* Ni (Fm-3m), N trapped at a vacancy, ferromagnetic, N next to 5 Ni: RPBE minimum N-Ni distance 1.83 Å, N–vacancy distance (vacancy on the nearest ideal Ni site) 1.76 Å